| crystal | symmetry | system | functional | remark | result | measured |
|---|---|---|---|---|---|---|
| SbO | P-3m1 | - | r²SCAN+D3(BJ) | - | mean atomic volume 18 Å³/atom | - |
| palladium platinum antimonide PdPt2Sb2 | R-3m | -2% axial strain in the [1-100] direction | r2SCAN | - | mean atomic volume 20 Å³/atom | - |
| ordered ZnS0.2Te0.8 | R3m | applied [11-20]–[0001] shear of +1.12% | r2SCAN | - | lowest ω_opt(Γ) (< 0 if imaginary) 31.64 cm-1 | - |
| ordered Zn0.5Hg0.5O | C2/c | (001) biaxial strain, ε_∥ = -4.5%, ε_⊥ = 0 | HSE06 | - | calculated smallest valence-to-conduction band gap at the same k-point 2.702 eV | - |
| Ru-Ni-Cu compound Ru2NiCu | R-3m | - | r2SCAN | without LO-TO splitting | top zone-centre optical mode 260 cm-1 | - |
| rhombohedral perovskite KNbO3 | - | biaxially strained by -1% in the (0001) plane | PBEsol | - | ε_s 49 | unstrained KNbO3 (Amm2): static permittivity = 700 (293 K, approximate value) |
| TlAlS2 | I4/mcm | - | PBEsol | - | lowest ω_opt(Γ) (< 0 if imaginary) -50.94 cm-1 | - |
| scandium zirconium nitride ScZrN2 | C2/m | - | vdW-DF3-opt2 | - | mean atomic volume 12 Å³/atom | - |
| titanium vanadium carbide TiV2C2 | R-3m | - | SevenNet-l3i5 (machine-learned potential) | - | G_VRH 95.17 GPa; Hill-averaged Young's modulus 233.9 GPa; elastic constant C11 327.7 GPa; elastic constant C12 90.52 GPa; elastic constant C13 75.90 GPa; elastic constant C33 195.6 GPa | - |
| ClCs5F4 | C2/m | applied [100]–[010] shear of +2.25% | LDA | - | E_strain 1.041 meV/atom; shearing stress (τ) 0.566 GPa | - |
| Mg-Rh-Ni compound Mg4Rh3Ni | R-3m | - | PBEsol+DMFT | - | largest lasting magnetic moment of any d shell in the paramagnetic regime 0.137 Bohr magnetons; largest equal-time local magnetic moment of any d shell 0.972 Bohr magnetons; mass enhancement factor 1.262 | - |
| wurtzite Si0.5Ge0.5 | - | under 1 GPa | MS0 | - | mean atomic volume 21 Å³/atom | - |